Calculated properties

We ran DFT-r2SCAN on the (10$\bar{1}$1) face of BaSrBiSbO$_{6}$ in R3, rhombohedral (remark: perhaps lowered by a distortion) and found that its surface energy is 0.79 J/m².